Crystal & Symmetry & Theory & Result \\
\hline
CaSnZn$_2$O$_4$ & Pmm2, no. 25 & MACE-MPA-0 (machine-learned potential) & modulus of rigidity (Hill average) 10.16 GPa; E$_{VRH}$ 28.82 GPa; ν (Hill average) 0.417; longitudinal sound velocity v$_l$ (polycrystalline) 4.059 km/s; v$_t$ (polycrystal) 1.528 km/s; Debye temperature from elastic constants 201.3 K \\
NbPd$_3$Zn$_2$ & P4/mmm, no. 123 & PET-OMat-S (machine-learned potential) & modulus of rigidity (Hill average) 63.62 GPa; E$_{VRH}$ 167.8 GPa; C$_{11}$ 249.9 GPa; C$_{12}$ 90.79 GPa; C$_{13}$ 129.8 GPa; C$_{33}$ 190.4 GPa \\
SrPb$_5$Te$_6$ & C2/m, no. 12 & PET-OMat-S (machine-learned potential) & modulus of rigidity (Hill average) 18.49 GPa; E$_{VRH}$ 47.65 GPa; ν (Hill average) 0.289; longitudinal sound velocity v$_l$ (polycrystalline) 2.925 km/s; v$_t$ (polycrystal) 1.595 km/s; Debye temperature from elastic constants 160.4 K \\
Cr$_3$Al$_2$Ga$_2$ & Cmmm, no. 65 & PET-OMat-S (machine-learned potential) & modulus of rigidity (Hill average) 59.43 GPa; E$_{VRH}$ 155.9 GPa; ν (Hill average) 0.312; longitudinal sound velocity v$_l$ (polycrystalline) 6.114 km/s; v$_t$ (polycrystal) 3.197 km/s; Debye temperature from elastic constants 439.1 K \\
ordered ZnSnP$_{1.5}$Sb$_{0.5}$ & C2, no. 5 & MACE-MPA-0 (machine-learned potential) & modulus of rigidity (Hill average) 27.88 GPa; E$_{VRH}$ 72.95 GPa; ν (Hill average) 0.308; longitudinal sound velocity v$_l$ (polycrystalline) 4.581 km/s; v$_t$ (polycrystal) 2.413 km/s; Debye temperature from elastic constants 273.7 K \\
CsRb3Gd4Se8 & R-3m & hybrid DFT (HSE06) & modulus of rigidity (Hill average) 22.37 GPa; E$_{VRH}$ 55.71 GPa; C$_{11}$ 70.87 GPa; C$_{12}$ 19.53 GPa; C$_{13}$ 20.56 GPa; C$_{33}$ 65.14 GPa \\
Cu5PdNi2 & I4/mmm & EAM (force field) & modulus of rigidity (Hill average) 48.96 GPa; E$_{VRH}$ 129.7 GPa; C$_{11}$ 159.9 GPa; C$_{12}$ 111.1 GPa; C$_{13}$ 103.2 GPa; C$_{33}$ 154.2 GPa \\
Ba$_4$Zr$_3$O$_{10}$ & I4/mmm, no. 139 & rigid-ion Morse (force field) & modulus of rigidity (Hill average) 73.86 GPa; E$_{VRH}$ 188.8 GPa; C$_{11}$ 324.0 GPa; C$_{12}$ 68.06 GPa; C$_{13}$ 60.59 GPa; C$_{33}$ 258.7 GPa \\
La$_2$Zr$_2$Se$_7$ & Fd$\bar{3}$m, no. 227 & SevenNet-l3i5 (machine-learned potential) & modulus of rigidity (Hill average) 22.04 GPa; E$_{VRH}$ 59.58 GPa; C$_{11}$ 99.28 GPa; C$_{12}$ 50.74 GPa; C$_{44}$ 20.67 GPa; ν (Hill average) 0.352 \\
PtSTe & F$\bar{4}$3m, no. 216 & DFT (r2SCAN) & modulus of rigidity (Hill average) 25.18 GPa; E$_{VRH}$ 64.80 GPa; C$_{11}$ 74.30 GPa; C$_{12}$ 38.88 GPa; C$_{44}$ 31.87 GPa \\
NiGaSi$_2$O$_6$ & R3, no. 146 & CHGNet 0.3.0 (machine-learned potential) & modulus of rigidity (Hill average) 99.72 GPa; E$_{VRH}$ 259.4 GPa; C$_{11}$ 395.7 GPa; C$_{12}$ 192.6 GPa; C$_{13}$ 128.8 GPa; C$_{33}$ 300.2 GPa \\
ordered Cd$_{0.4}$Hg$_{0.4}$Zn$_{0.2}$Se & I$\bar{4}$m2, no. 119 & DFT (PBEsol) & modulus of rigidity (Hill average) 16.32 GPa; E$_{VRH}$ 44.47 GPa; C$_{11}$ 80.09 GPa; C$_{12}$ 33.41 GPa; C$_{13}$ 47.96 GPa; C$_{33}$ 66.98 GPa \\
HgPtF₆ & R3̄ & MACE-MPA-0 (machine-learned potential) & modulus of rigidity (Hill average) 11.70 GPa; E$_{VRH}$ 31.15 GPa; C$_{11}$ 39.99 GPa; C$_{12}$ 17.02 GPa; C$_{13}$ 31.59 GPa; C$_{33}$ 61.71 GPa \\
Rb2Ag2ZrSe4 & C222 & PET-MAD-S 1.6 (machine-learned potential) & modulus of rigidity (Hill average) 10.95 GPa; E$_{VRH}$ 28.23 GPa; ν (Hill average) 0.288; longitudinal sound velocity v$_l$ (polycrystalline) 2.762 km/s; v$_t$ (polycrystal) 1.506 km/s; Debye temperature from elastic constants 160.4 K \\
Y$_2$Nb$_3$FeGe$_4$ & C222, no. 21 & PET-OMat-S (machine-learned potential) & modulus of rigidity (Hill average) 28.87 GPa; E$_{VRH}$ 79.26 GPa; ν (Hill average) 0.373; longitudinal sound velocity v$_l$ (polycrystalline) 4.522 km/s; v$_t$ (polycrystal) 2.037 km/s; Debye temperature from elastic constants 255.6 K \\
rock salt radium oxide & - & GAM & modulus of rigidity (Hill average) 29.99 GPa; E$_{VRH}$ 76.60 GPa; C$_{11}$ 92.06 GPa; C$_{12}$ 39.90 GPa; C$_{44}$ 32.92 GPa \\
Pt$_5$Al$_7$ & Amm2, no. 38 & EAM (force field) & modulus of rigidity (Hill average) 48.75 GPa; E$_{VRH}$ 132.8 GPa; ν (Hill average) 0.361; longitudinal sound velocity v$_l$ (polycrystalline) 4.617 km/s; v$_t$ (polycrystal) 2.151 km/s; Debye temperature from elastic constants 290.5 K \\
ordered Al$_{0.5}$In$_{0.5}$TaO$_4$ & Cm, no. 8 & PET-OMat-S (machine-learned potential) & modulus of rigidity (Hill average) 55.31 GPa; E$_{VRH}$ 149.4 GPa; ν (Hill average) 0.351; longitudinal sound velocity v$_l$ (polycrystalline) 6.086 km/s; v$_t$ (polycrystal) 2.916 km/s; Debye temperature from elastic constants 410.6 K \\
Sr$_3$MnO & Pm$\bar{3}$m, no. 221 & PET-OMat-S (machine-learned potential) & modulus of rigidity (Hill average) 17.07 GPa; E$_{VRH}$ 43.19 GPa; C$_{11}$ 41.52 GPa; C$_{12}$ 25.30 GPa; C$_{44}$ 27.94 GPa; ν (Hill average) 0.266 \\
BaSrAgSb & F$\bar{4}$3m, no. 216 & DFT (PBEsol) & modulus of rigidity (Hill average) 21.30 GPa; E$_{VRH}$ 53.24 GPa; C$_{11}$ 66.19 GPa; C$_{12}$ 20.07 GPa; C$_{44}$ 20.20 GPa; median photon energy hν for optical transitions 0.830 eV \\
ordered Nb$_3$Al$_{0.5}$Ga$_{0.5}$ & Amm2, no. 38 & SevenNet-0 (machine-learned potential) & modulus of rigidity (Hill average) 18.50 GPa; E$_{VRH}$ 53.46 GPa; ν (Hill average) 0.445; longitudinal sound velocity v$_l$ (polycrystalline) 4.910 km/s; v$_t$ (polycrystal) 1.551 km/s; Debye temperature from elastic constants 202.0 K \\
IrNi$_7$ & Fm$\bar{3}$m, no. 225 & MACE-MPA-0 (machine-learned potential) & modulus of rigidity (Hill average) 104.5 GPa; E$_{VRH}$ 272.6 GPa; C$_{11}$ 321.2 GPa; C$_{12}$ 188.0 GPa; C$_{44}$ 141.3 GPa; ν (Hill average) 0.304 \\
ordered NbPtGe$_{0.5}$Si$_{0.5}$ & Pmc2$_1$, no. 26 & PET-OMat-S (machine-learned potential) & modulus of rigidity (Hill average) 78.39 GPa; E$_{VRH}$ 208.5 GPa; ν (Hill average) 0.330; longitudinal sound velocity v$_l$ (polycrystalline) 5.113 km/s; v$_t$ (polycrystal) 2.578 km/s; Debye temperature from elastic constants 342.4 K \\
Cu$_2$HgZrS$_2$Te$_2$ & C2, no. 5 & PET-OMat-S (machine-learned potential) & modulus of rigidity (Hill average) 13.83 GPa; E$_{VRH}$ 38.13 GPa; ν (Hill average) 0.378; longitudinal sound velocity v$_l$ (polycrystalline) 3.455 km/s; v$_t$ (polycrystal) 1.528 km/s; Debye temperature from elastic constants 173.6 K \\